First-principles data

| compound | symmetry | case | method | remark | result |
|---|---|---|---|---|---|
| gas-phase dissociative electron attachment e⁻ + Nb(O)Me2 → Nb(O)Me + CH3⁻ | - | - | CCSD(T)//ωB97X-D3(BJ) | not checked against measurements; some of this molecule's thresholds have a large triples correction | thermodynamic energy threshold E_thr at 0 K 2.95 eV |
| dried amorphous SiO2 substrate with exposed, strained silicon sites and 1.4 × 10¹⁴ free OH groups per cm² | - | O atom (in C3H9HfO3; bonded to C and Hf; accepting an H bond from O; one of 2 alike) of reacted Hf(OMe)4 (split into C3H9HfO3 (on O and Si) and CH3O (on Si)), θ = 0.69 nm⁻² | r2SCAN+rVV10 | one small patch, and a learned potential made the glass; the surface is metastable, as it has a lower form; other products may be lower | d_O-C 1.40 Å; d_O-Hf 1.99 Å; length of the hydrogen bond accepted from oxygen, measured between H and the acceptor 1.79 Å; height above the topmost non-hydrogen atom of the adsorbate-free surface -0.4 Å |
| Si3N4 in the amorphous state | - | reaction Si-N + H2 → Si-H + H-N of one molecule with one Si-N bond, one bond chosen as representative, 1.74 Å long, coordination 4 N at the attacked Si and 3 Si at the leaving N, angles to the bond at that N 109° and 130° | r2SCAN+rVV10 | this method missed its lab check on reaction energies; a learned potential made the glass; the attacked bond doesn't fully break | reaction energy relative to the gas-phase molecule and the pristine glass (negative = exothermic) 1.51 eV |
| bare TiN(100) | - | C atom (bonded to H, C and N; 4.3 Å above the adsorbate-free surface's top heavy atom) of intact adsorbed imidazole, coverage 0.86 per nm² | r2SCAN ΔSCF on r2SCAN+rVV10 geometries | not checked against measurements; the hole is probably overscreened in this small cell; a charge-transfer final state, so the main line may lie higher | core-level C 1s binding-energy shift (relative to C bonded to H, C and N in gaseous imidazole, 1.37 and 1.37 Å from its heavy neighbours, after adding the adsorbate-free surface's work function) -2.02 eV; final-state (screening) part of the C 1s shift (relative to C bonded to H, C and N in gaseous imidazole, 1.37 and 1.37 Å from its heavy neighbours, after adding the adsorbate-free surface's work function) -3.19 eV |
| substitutional CO on the S site in a freestanding 2H-MoS2 monolayer | - | - | dielectric-dependent range-separated hybrid r2SCAN | such values missed their lab check | (+/0) charge transition level above the VBM 0.23 eV; (+/0) charge transition level below the CBM 2.52 eV; vacuum-referenced (+1/0) charge transition level -6.43 eV; (0/−) charge transition level above the VBM 1.71 eV; (0/−) charge transition level below the CBM 1.04 eV; vacuum-referenced (0/-1) charge transition level -4.95 eV |
| gas-phase reaction SiH2Cl2 + H2O → SiH2Cl(OH) + HCl | - | - | CCSD(T)//PBE0-D3(BJ) | - | reaction enthalpy at 298 K -10.4 kJ mol⁻¹ |
| indium zinc oxide (amorphous, 5 In per 1 Zn) | - | In atom (bonded to 6 O; 3.93 Å from the defect) at interstitial H (charge -1; as H on metal; nearest metals In at 1.9 Å, In at 1.9 Å, In at 2.1 Å, In at 3.0 Å and In at 3.2 Å) | DFT-r2SCAN | such values missed their lab check, which had only other elements; a learned potential made the glass; usually not the lowest form at this charge | ¹¹⁵In NMR quadrupolar coupling parameter C_Q 202 MHz; EFG tensor asymmetry 0.89 |
| amorphous HfO2 film surface with an areal OH density of 6.7/nm² | - | tetrakis(dimethylamido)hafnium adsorbed on a full inhibitor layer of pyrrole (bound by pyrrole + OH* → C4H4N* + H2O; 3.3 per nm²), less one molecule per cell,, supercell area of 1.19 nm² | transition-state theory on optB88-vdW//r2SCAN+rVV10 | not checked against measurements; one patch of a glass that a learned potential made; with estimated vibrations | Arrhenius E_des for intact molecular desorption at 250 °C 1.30 eV; log10 of the molecular desorption rate constant in s⁻¹ at 150 °C 3.6; log10 of the molecular desorption rate constant in s⁻¹ at 250 °C 6.6; log10 of the molecular desorption rate constant in s⁻¹ at 350 °C 8.6 |
| C2H2* dissociation to 2 CH* on Ir(111) pre-covered with 16.5 Si atoms/nm² | - | A = 1.03 nm² | optB88-vdW//rev-vdW-DF2 | the same calculation in rev-vdW-DF2 missed its lab check on clean surfaces' barriers; the surface itself rearranges; the layer has a lower arrangement that the search missed; the layer is metastable | transition-state energy relative to the adsorbed reactant 1.88 eV |
| gaseous B(CF3)Cl2 | - | name: dichloro(trifluoromethyl)borane | ωB97M-V//ωB97X-D3(BJ) | - | boron 2p content of the orbital containing the added electron in the relaxed negative ion 47 %; chlorine 3p content of the orbital containing the added electron in the relaxed negative ion 20 %; boron 2s content of the orbital containing the added electron in the relaxed negative ion 12 %; portion of the geometry-optimised anion's extra-electron orbital falling outside the shells occupied in the free atoms 15 %; r_rms (added-electron orbital, anion at its optimized geometry) 1.7 Å |
| elementary step Rh(CH3CH(CH2)CH3)* ⟶ Rh* + CH3CH(CH2)CH3* on Al/Rh-terminated RhAl(110) | - | - | optB88-vdW//rev-vdW-DF2 | the same calculation in rev-vdW-DF2 missed its lab check | transition-state energy relative to the adsorbed reactant 0.79 eV |
| bare Cu(111) | - | reaction [C6H5S]* + HfCp(NMe2)3 → NMe2* + [C6H5S]Hf(C5H5)(NMe2)2 (HfCp(NMe2)3 = (cyclopentadienyl)tris(dimethylamido)hafnium) at a full inhibitor layer of benzenethiol (bound by PhSH → C6H5S* + ½ H2; 5.4 per nm²), 1.48 nm² cell, gas at 10 Pa | transition-state theory on optB88-vdW//r2SCAN+rVV10 | not checked against measurements; a surface atom is drawn up, over an unknown barrier; an inhibitor lifts off the surface, over an unknown barrier; from a constrained structure, not a true saddle; the product can fall back, so it assumes a further step that takes 1 s; with estimated vibrations | log10(r_net / s⁻¹) per site at 150 °C, competing reactions neglected -14.6; log10(r_net / s⁻¹) per site at 250 °C, competing reactions neglected -14.7; log10(r_net / s⁻¹) per site at 350 °C, competing reactions neglected -12.5 |
| Pd5CdP | P4/mmm | r2SCAN structure | HSE06 + Boltzmann transport with a constant mean free path | the same calculation in r2SCAN missed its lab check; the mean Hall coefficient's sign depends on the scattering that is assumed | normal Hall coefficient at 295 K (low field along a, negative for n-type conduction) 3.88 ×10⁻¹⁰ m³/C; ordinary weak-field Hall coefficient at 295 K with the field along the c axis (negative for electron-like carriers) -0.365 ×10⁻¹⁰ m³/C; direction-averaged ordinary low-field Hall coefficient RH at 295 K (negative for electrons) 2.47 ×10⁻¹⁰ m³/C |
| AlN(10-10) with Al-NH2 and N-H surface groups, one on each top Al and N atom | - | reaction N-H* + SiH(NMe2)3 → N-SiH(NMe2)2* + HNMe2 (first ligand exchange), surface supercell of 0.93 nm² | HSE06-D3(BJ)//r2SCAN+rVV10 | not checked against measurements; other bonds change too | reaction energy from separated reactants to separated products -0.47 eV; reaction energy ΔE, separated reactants → adsorbed products (before desorption) -0.89 eV; energy required to desorb the gaseous product 0.42 eV |
| Si0.5Ge0.5(100), with OH on each dimer's Si and H on its Ge, on alternate sides of the row | - | reaction O-H* + SiMe3(NMe2) → O-SiMe3* + HNMe2 (SiMe3(NMe2) = (dimethylamino)trimethylsilane), surface cell area 1.22 nm², p = 10 Pa | transition-state theory on optB88-vdW//r2SCAN+rVV10 | r2SCAN+rVV10 missed its lab check on sticking probabilities; one random arrangement of the alloy | log10(r_net / s⁻¹) per site at 150 °C, competing reactions neglected 2.4; log10(r_net / s⁻¹) per site at 250 °C, competing reactions neglected 1.5; log10(r_net / s⁻¹) per site at 350 °C, competing reactions neglected 0.9; log10(r_net / s⁻¹) per site at 450 °C, competing reactions neglected 0.5 |
| ZnGaInO4 | #10 | Ag-on-Ga substitution, Ga and Zn ordered in rows, charge -1, spin 1/2, about Cs symmetry, nucleus: Ag with 5 O at 2.09 to 2.23 Å, part of the defect and with the most spin | DD-PBE0 on HSE06 geometries | - | spin density integrated over the atom's Voronoi cell 0.502 electrons |